Simulation summary

compound & system & method & remark & first vertical ionization energy [eV] & AIE [eV] & vertical first electron affinity [eV] & AEA [eV] & negative-ion vertical detachment energy [eV] \\
\hline
gaseous Sn(NCO)4 & name: tetrakis(isocyanato)tin & PBE0-D3(BJ)//ωB97X-D3(BJ) & not checked against measurements & 10.89 & 10.74 & 0.87 & 2.58 & 4.19 \\